According to AM05, Zr2HfO6 [P-3m1] (at 7.5 GPa) has a calculated energy gap of 3.4 eV.
According to rev-vdW-DF2, NbMoS3Se [P3m1] (remark: doubtful: it includes the strain energy of another functional's geometry) has an E_f of -1.0 eV atom⁻¹.
According to PET-OMat-S (machine-learned potential), MgAl₂S₂Se₂ [C2] has a B0 of 36 GPa.
According to LDA, In₂AlAs₃ [I4̄m2] (remark: doubtful: it includes the strain energy of another functional's geometry) has an E_f of -0.3 eV atom⁻¹.
According to r2SCAN, YSc₂Ga₂N₅ [R3m] has a calculated energy gap of 1.2 eV.
According to HSE06@PBE, SrCaF₄ [P4/mmm] has a calculated energy gap of 9.2 eV.
According to r2SCAN+D3(BJ)-ATM, NaMgGaO3 [C2/c] has a calculated minimum direct band gap of 3.133 eV.
According to revPBE+D3(BJ), a freestanding sheet of BiSb₅Se₃Te₆ has an average electron effective mass of 0.10 m_e.
According to r2SCAN, a freestanding sheet of HfSnS₄ has an electron affinity χ of 6.2 eV.
According to PET-OMat-S (machine-learned potential), FePd₆In [P4/mmm] has a lowest zone-center optical phonon frequency (negative if imaginary) of 92.79 cm^-1.
At the LDA+U level, CrNbO4 [I-4m2] (+3% biaxial strain in the (001) plane) shows a largest on-site spin moment of 2.833 Bohr magnetons.
According to LDA, ZrV₂SSe₅ [P3m1] has a mean density of states in a window of roughly ±0.2 eV centred on EF of 0.551 states/eV per atom, a DOS spin polarization near EF of 7.35 % and a largest on-site spin moment of 0.740 Bohr magnetons.
According to PBE, In₂CS [R3m] has a lowest zone-center optical phonon frequency (negative if imaginary) of 66.48 cm^-1.
According to LDA, Mo₄S₃Se₄Te [P3m1] (remark: doubtful: it includes the strain energy of another functional's geometry) has an E_f of -0.8 eV atom⁻¹.
At the LDA level, Ge₂VBiS₅ [P3m1] shows a largest on-site spin moment of 2.391 Bohr magnetons.
At the PBEsol level, Ru3Pd2Ge2Si3 [Cmmm] shows a unit-cell edge length a of 4.224 Å, a b of 21.31 Å, a c lattice constant of 2.972 Å, a volumetric mass density of 9.254 g/cm^3 and a mean nearest-neighbor separation of 2.565 Å.
At the HSEsol level, GaGeSbTe₄ [I4̄m2] shows a calculated energy gap of 0.0 eV.
At the Tersoff (force field) level, Ge5Si11 [Pm] (-1% biaxial strain in the (010) plane) shows an atomic volume of 21 Å3/atom.
At the PBEsol level, GaAlO₃ [R3c] (under biaxial strain of +1.5% in the (101̄0) plane) shows an atomic volume of 9 Å3/atom.
According to PBEsol, chalcopyrite ZnSiAs2 [I-42d] has an atomic volume of 21 Å3/atom.
According to PBE+rVV10L, MoAg [Pmma] has a calculated energy gap of 0.0 eV.
At the GW (G0W0 from PBE) level, GaAlN2 [P3m1] (+1% biaxial strain in the (0001) plane) shows a calculated energy gap of 4.2 eV.
At the PBE level, IrPtSi₂ [Pmn2₁] (uniaxial strain ε = +0.5% along [100]) shows a mean density of states in a window of roughly ±0.2 eV centred on EF of 0.134 states/eV per atom, an energy difference ΔE with respect to the unstrained lattice of 0.247 meV per atom and a uniaxial normal stress (compression negative) of 1.053 GPa.
At the rSCAN level, TiTa [P3̄m1] shows an E_f of 0.2 eV atom⁻¹.
According to GFN1-xTB (tight binding), Mo₂S₃Se [P6̄m2] (remark: doubtful: it relaxed to a cell whose proportions differ from the given one's by over 8%) has an atomic volume of 18 Å3/atom.
According to AM05, Ba₄BiSb [I4mm] has a calculated energy gap of 0.0 eV.
At the PBE level, GeSi₂N₄ [P2₁/m] (under biaxial strain of +1.6% in the (001) plane) shows an average electron effective mass of 0.41 m_e.
According to LDA (VWN), a freestanding sheet of Ge₄Te₃S (+2.4% in-plane biaxial strain) has a calculated minimum direct band gap of 1.094 eV.
According to LDA, Co₃NiSi₄ [R3] (constrained to the Co₃PdSi₄ lattice) has a mean density of states in a window of roughly ±0.2 eV centred on EF of 0.417 states/eV per atom.
According to r2SCAN, ScInGa2Al2N6 [Cm] (-0.5% biaxial strain in the (100) plane) has a unit-cell edge length a of 11.98 Å, a b of 3.254 Å, a c lattice constant of 7.732 Å, a volumetric mass density of 4.975 g/cm^3, a mean nearest-neighbor separation of 1.942 Å and a minimum first-shell coordination distance d_min of Ga of 1.909 Å.
According to PBEsol, NbMo₃N₄ [P6̄m2] (ordered P6̄m2 structure with 6% unlike-atom pairs) has a mean density of states in a window of roughly ±0.4 eV centred on EF of 0.444 states/eV per atom.
At the PW91 level, W3GaC [Pm-3m] (remark: doubtful: it includes the strain energy of another functional's geometry) shows an E_f of 0.3 eV atom⁻¹.